Relaxed structures from a DFT study of C on P's site next to S on P's site in InP (F-43m)

They can include metastable forms, forms that only their symmetry keeps from distorting, and reference structures, such as a clean host or a free molecule. Many lattices were held, and may come from another functional. Learned potentials proposed many of the starting structures, and made any amorphous part.

A supercell with the defect (1 C, 108 In, 106 P and 1 S atoms), relaxed in r2SCAN:
216
Lattice="0 0 17.7201 0 17.7203 0 -17.7203 0 0" pbc="T T T"
In -14.771 2.945 0.005
In -8.87 2.945 0.005
In -2.946 2.948 0.002
In -17.712 5.916 0.006
In -11.817 5.914 0.002
In -5.896 5.917 0.005
In -8.866 8.863 0.002
In -2.913 8.903 0.014
In -5.897 11.818 0.006
In -8.871 14.76 0.004
In -11.852 17.683 0.01
In -5.901 17.717 0.001
In -17.524 12.011 0.171
In -14.94 14.579 0.173
P -16.243 1.46 1.477
P -10.357 1.458 1.469
P -4.41 1.456 1.482
P -13.294 4.431 1.476
P -7.382 4.431 1.477
P -1.472 4.43 1.475
P -16.242 7.401 1.476
P -10.357 7.405 1.484
P -4.406 7.406 1.471
P -7.382 10.343 1.478
P -13.346 10.392 1.494
P -1.403 10.402 1.462
C -16.238 13.286 1.47
P -10.353 13.291 1.475
P -4.41 13.31 1.48
P -13.344 16.187 1.454
P -7.386 16.243 1.473
P -1.432 16.187 1.498
In -17.467 14.645 2.7
In -14.938 12.011 2.756
In -11.819 2.948 2.948
In -5.897 2.945 2.947
In -17.709 2.951 2.942
In -14.773 5.916 2.945
In -8.87 5.918 2.946
In -2.95 5.907 2.946
In -11.854 8.901 2.939
In -5.903 8.863 2.945
In -8.876 11.818 2.943
In -2.975 11.765 2.909
In -5.92 14.76 2.947
In -14.76 17.693 2.948
In -8.869 17.718 2.949
In -2.909 17.697 2.942
In -0.004 8.874 2.958
In -11.837 14.773 2.951
P -13.296 1.467 4.425
P -7.379 1.47 4.425
P -1.47 1.477 4.424
P -16.241 4.43 4.425
P -10.341 4.431 4.426
P -4.427 4.43 4.426
P -13.301 7.398 4.422
P -7.382 7.39 4.427
P -1.472 7.381 4.426
P -10.347 10.342 4.423
P -4.423 10.343 4.443
P -16.228 10.402 4.356
P -13.339 13.27 4.37
P -7.393 13.29 4.426
S -1.437 13.297 4.392
P -16.265 16.186 4.386
P -10.343 16.241 4.425
P -4.417 16.232 4.408
In -11.814 -0.001 5.903
In -14.769 2.947 5.9
In -8.86 2.953 5.901
In -2.947 2.953 5.901
In -17.713 5.907 5.904
In -11.825 5.916 5.898
In -5.908 5.905 5.901
In -2.95 8.84 5.904
In -14.781 8.903 5.867
In -8.872 8.865 5.898
In -17.676 11.764 5.928
In -11.85 11.825 5.865
In -5.926 11.815 5.903
In -14.744 14.769 5.873
In -8.874 14.767 5.905
In -2.972 14.794 5.925
In -17.709 17.696 5.862
In -5.9 17.713 5.902
P -16.249 1.456 7.363
P -10.337 1.476 7.382
P -4.425 1.473 7.379
P -13.295 4.431 7.378
P -7.383 4.429 7.381
P -1.472 4.43 7.381
P -16.238 7.406 7.36
P -10.342 7.386 7.38
P -4.432 7.381 7.386
P -13.297 10.345 7.37
P -7.389 10.336 7.383
P -1.489 10.342 7.377
P -16.246 13.309 7.363
P -10.358 13.283 7.363
P -4.418 13.274 7.372
P -13.293 16.241 7.378
P -7.382 16.239 7.378
P -1.454 16.231 7.37
In -14.772 5.917 8.849
In -17.713 2.944 8.85
In -11.818 2.954 8.859
In -5.905 2.951 8.859
In -8.864 5.908 8.858
In -2.948 5.905 8.862
In -17.711 8.862 8.857
In -11.823 8.868 8.853
In -5.909 8.863 8.862
In -14.773 11.817 8.851
In -8.875 11.819 8.852
In -2.948 11.815 8.88
In -17.714 14.76 8.873
In -11.817 14.764 8.854
In -5.905 14.767 8.859
In -14.768 17.717 8.854
In -8.861 17.718 8.86
In -2.949 17.712 8.853
P -13.294 1.473 10.336
P -7.383 1.475 10.336
P -1.471 1.469 10.333
P -16.243 4.431 10.335
P -10.338 4.43 10.336
P -4.428 4.429 10.337
P -13.294 7.387 10.335
P -7.384 7.384 10.338
P -1.473 7.389 10.336
P -16.244 10.342 10.336
P -10.342 10.34 10.336
P -4.429 10.336 10.343
P -13.296 13.291 10.333
P -7.384 13.287 10.337
P -1.473 13.29 10.347
P -16.24 16.242 10.339
P -10.34 16.24 10.337
P -4.425 16.238 10.336
In -14.772 2.945 11.823
In -8.862 2.952 11.816
In -2.947 2.952 11.813
In -17.713 5.917 11.823
In -11.818 5.907 11.814
In -5.905 5.908 11.817
In -14.769 8.863 11.819
In -8.861 8.865 11.815
In -2.944 8.865 11.825
In -17.709 11.817 11.829
In -11.82 11.816 11.819
In -5.898 11.819 11.828
In -14.771 14.759 11.825
In -8.871 14.762 11.824
In -2.951 14.767 11.827
In -17.715 17.718 11.822
In -11.821 17.714 11.82
In -5.907 17.718 11.815
P -16.236 1.458 13.31
P -10.339 1.474 13.293
P -4.428 1.476 13.291
P -13.294 4.43 13.293
P -7.383 4.43 13.292
P -1.472 4.431 13.294
P -16.25 7.405 13.31
P -10.337 7.384 13.29
P -4.427 7.385 13.295
P -13.294 10.34 13.295
P -7.382 10.34 13.295
P -1.47 10.341 13.3
P -16.241 13.29 13.307
P -10.356 13.296 13.31
P -4.41 13.283 13.312
P -13.295 16.238 13.299
P -7.383 16.24 13.293
P -1.471 16.241 13.296
In -2.95 -0.001 14.767
In -17.715 2.947 14.773
In -11.82 2.948 14.774
In -5.905 2.954 14.772
In -14.769 5.913 14.771
In -8.86 5.907 14.771
In -2.944 5.915 14.778
In -17.706 8.901 14.807
In -11.815 8.862 14.768
In -5.899 8.867 14.776
In -14.763 11.808 14.793
In -8.865 11.817 14.773
In -2.913 11.824 14.802
In -17.718 14.773 14.791
In -11.852 14.757 14.805
In -5.901 14.764 14.77
In -14.777 17.683 14.805
In -8.867 17.714 14.774
P -13.295 1.468 16.249
P -7.383 1.474 16.247
P -1.471 1.468 16.25
P -16.243 4.431 16.248
P -10.34 4.43 16.247
P -4.425 4.431 16.249
P -13.294 7.39 16.247
P -7.381 7.387 16.248
P -10.341 10.34 16.247
P -7.38 13.291 16.25
P -10.345 16.238 16.249
P -4.424 16.241 16.246
P -1.469 7.398 16.254
P -4.417 10.345 16.251
P -16.262 10.392 16.299
P -13.341 13.305 16.295
P -1.418 13.269 16.291
P -16.22 16.187 16.297
In -14.763 8.888 17.715
In -11.839 11.809 17.717
In -2.919 14.769 17.698
In -17.714 17.693 17.713
